Formula & Symmetry & Theory & Incompressibility [GPa] \\
\hline
Cd4ZnSeTe4 & I-4m2 & DFT (PBEsol) & 45 \\
rhombohedral TiCr$_{2}$NiO$_{6}$ & R3, #146 & DFT (PBEsol) & 223 \\